Calculated properties

Task: estimate the ωB97X-D3(BJ) result for gaseous Pd(CO)2 (name: dicarbonylpalladium).
Answer: Pd-C distance (center to ligand) 1.946 Å and C-Pd-C angle 166 degrees

Q: What does ωB97X-D3(BJ) give for gaseous PdMe2 (name: dimethylpalladium)?
A: The Pd-C distance (center to ligand) is 1.979 Å and the C-Pd-C angle is 91 degrees.

Task: estimate the ωB97X-D3(BJ) result for gaseous PdMe⁻ (singlet, anion of: methylpalladium).
Answer: Pd-C distance 2.003 Å